Calculated properties

NiCu₂Sn₂Sb₂ (space group Cm)
functional: DFT-r2SCAN
D(E) averaged from about 0.4 eV below to about 0.4 eV above E_F: 0.383 states/eV per atom

LaTiAlGe₂ (space group I4̄m2), neutral Ti on the Al site (Ti_Al), 25-atom host supercell
functional: DFT-PBEsol
D(E) averaged from about 0.4 eV below to about 0.4 eV above E_F: 0.765 states/eV per atom

Pd₅AuIn₃ (space group P6₃/mcm), Cu substituting for Pd (Cu_Pd) (14-fold site), sublattice concentration 1/20
functional: r²SCAN+SOC
D(E) averaged from about 0.4 eV below to about 0.4 eV above E_F: 0.342 states/eV per atom

Sc4BiSe2 (space group P21/m), Sb substituting for Bi, 1 in 4
functional: DFT-HSE06
D(E) averaged from about 0.4 eV below to about 0.4 eV above E_F: 0.455 states/eV per atom

tantalum(IV) selenide (space group P6̄m2), Ti substituting for Ta (Ti_Ta) (site 2 of 3), sublattice concentration 1/16
functional: r²SCAN+D3(BJ)
remark: doubtful: the cells may differ in a second way, such as a distortion that only some of them made, so their differences needn't come from the stated change
D(E) averaged from about 0.4 eV below to about 0.4 eV above E_F: 0.557 states/eV per atom

V₉W₄ (space group R3̄m), neutral W vacancy (Vac_W) (15-fold site), 52-atom host supercell
functional: DFT-r2SCAN
D(E) averaged from about 0.4 eV below to about 0.4 eV above E_F: 0.863 states/eV per atom

Hf₄Cu₄Ge₂Si₂BiSb₃ (space group Fmm2)
functional: LDA+SOC
D(E) averaged from about 0.4 eV below to about 0.4 eV above E_F: 0.261 states/eV per atom

WMo₉Ge₄Si₂ (space group P1), Sn substituting for Si (Sn_Si) (next to 10 Mo), sublattice concentration 1/4
functional: DFT-PBEsol
D(E) averaged from about 0.4 eV below to about 0.4 eV above E_F: 0.658 states/eV per atom

Ba2MgGa3Al4 (space group P-4m2), neutral Al vacancy (site 3 of 3), 30-atom cell
functional: TASK
D(E) averaged from about 0.4 eV below to about 0.4 eV above E_F: 0.294 states/eV per atom

Mn₂Ge (space group P6₃/mmc), Ag substituting for Mn (Ag_Mn) (11-fold site), with 25% silver
functional: HSE12s
D(E) averaged from about 0.4 eV below to about 0.4 eV above E_F: 0.272 states/eV per atom
spin polarization around the Fermi energy: 1.06 %
total spin moment m_s of the cell: 13.49 μB
maximum atom-resolved spin moment: 4.665 μB

TiNbCN (space group P6̄m2)
functional: DFT-r2SCAN
D(E) averaged from about 0.4 eV below to about 0.4 eV above E_F: 0.477 states/eV per atom

Ge4Si11C (space group Pm), neutral Si vacancy (site 8 of 11), 32-atom cell
functional: DFT-r2SCAN
D(E) averaged from about 0.4 eV below to about 0.4 eV above E_F: 0.138 states/eV per atom

diamond-cubic Ge (space group Fd-3m), Li substituting for Ge, 1.85% Li
functional: DFT-PBEsol
D(E) averaged from about 0.4 eV below to about 0.4 eV above E_F: 0.131 states/eV per atom

Hf₂Zr₂TaSe₁₀ (space group P3̄m1), neutral Ta on the Zr site (Ta_Zr), 45-atom host supercell
functional: SG4
D(E) averaged from about 0.4 eV below to about 0.4 eV above E_F: 0.294 states/eV per atom

TaW₃S₄Se₄ (space group Pm), Nb substituting for W (Nb_W) (site 3 of 3), sublattice concentration 1/6
functional: r²SCAN+rVV10
D(E) averaged from about 0.4 eV below to about 0.4 eV above E_F: 0.386 states/eV per atom

TaNbMo₂S₈ (space group Pmm2), Fe substituting for Nb (Fe_Nb), sublattice concentration 1/4
functional: HSEsol
D(E) averaged from about 0.4 eV below to about 0.4 eV above E_F: 0.166 states/eV per atom

TiRu2Al (space group P4/mmm), neutral Ru vacancy, 32-atom cell
functional: DFT-r2SCAN
D(E) averaged from about 0.4 eV below to about 0.4 eV above E_F: 0.568 states/eV per atom

Hf₄C₃O (space group Cmmm), N substituting for C (N_C) (site 1 of 2), sublattice concentration 1/12
functional: DFT-PBEsol
D(E) averaged from about 0.4 eV below to about 0.4 eV above E_F: 0.231 states/eV per atom

L12 CoPt₃, Zr substituting for Co (Zr_Co), sublattice concentration 1/8
functional: DFT-r2SCAN
D(E) averaged from about 0.4 eV below to about 0.4 eV above E_F: 0.774 states/eV per atom
spin polarization around the Fermi energy: -12.55 %
maximum atom-resolved spin moment: 2.321 μB

ZrCl, sheet
functional: vdW-DF2
D(E) averaged from about 0.4 eV below to about 0.4 eV above E_F: 0.468 states/eV per atom

hafnium(IV) telluride (space group P6₃mc)
functional: mBEEF
remark: doubtful
D(E) averaged from about 0.4 eV below to about 0.4 eV above E_F: 0.192 states/eV per atom

NbV₂ (space group Fd3̄m)
functional: r²SCAN+SOC
remark: doubtful: the average over energy may be far from the value at the Fermi level itself, and can even change the other way
D(E) averaged from about 0.4 eV below to about 0.4 eV above E_F: 1.284 states/eV per atom

Ca₂PdIn (space group P4/mmm), Cd substituting for In (Cd_In), sublattice concentration 1/8
functional: vdW-DF-cx
D(E) averaged from about 0.4 eV below to about 0.4 eV above E_F: 0.525 states/eV per atom

Mo₅RuAgAl (space group Pmm2), neutral O interstitial defect (Oᵢ), 32-atom host supercell
functional: DFT-PBEsol
D(E) averaged from about 0.4 eV below to about 0.4 eV above E_F: 0.578 states/eV per atom

Ca2Ta2Ni11Pd (space group I4/mmm)
functional: DFT-r2SCAN
D(E) averaged from about 0.4 eV below to about 0.4 eV above E_F: 0.795 states/eV per atom
enthalpy of mixing ΔH_mix from the P4/mmm end members CaTaPd₆ and CaTaNi₆: 42.28 meV/atom

TaIr (space group Pmma), (001) slab, 4.8 Å thick film
functional: r²SCAN+SOC
D(E) averaged from about 0.4 eV below to about 0.4 eV above E_F: 0.683 states/eV per atom

Fe₁₆Al₁₅Pt (space group Fm3̄m)
functional: DFT (LDA)
D(E) averaged from about 0.4 eV below to about 0.4 eV above E_F: 1.262 states/eV per atom
spin polarization around the Fermi energy: -37.99 %
maximum atom-resolved spin moment: 0.676 μB

Ti₄V₂C₃N₃ (space group P3m1), neutral C self-interstitial (Cᵢ), 48-atom host supercell
functional: GAM
D(E) averaged from about 0.4 eV below to about 0.4 eV above E_F: 0.437 states/eV per atom

ordered Hf₀.₂Ti₀.₈Te₂ (space group P3̄m1), neutral Ti vacancy (V_Ti) (site 1 of 2), 45-atom host supercell
functional: HSE06+D3(BJ)
D(E) averaged from about 0.4 eV below to about 0.4 eV above E_F: 0.350 states/eV per atom

D022 TaPd₃
functional: DFT-HSE06
D(E) averaged from about 0.4 eV below to about 0.4 eV above E_F: 0.280 states/eV per atom

Zr₃Fe (space group P4/mmm), Zn substituting for Fe (Zn_Fe), sublattice concentration 1/8
functional: DFT (LDA)
D(E) averaged from about 0.4 eV below to about 0.4 eV above E_F: 1.083 states/eV per atom
spin polarization around the Fermi energy: -4.02 %
maximum atom-resolved spin moment: 0.998 μB

FeCoSi (space group Pnma)
functional: DFT-r2SCAN
D(E) averaged from about 0.4 eV below to about 0.4 eV above E_F: 0.706 states/eV per atom
spin polarization around the Fermi energy: -50.10 %
maximum atom-resolved spin moment: 2.302 μB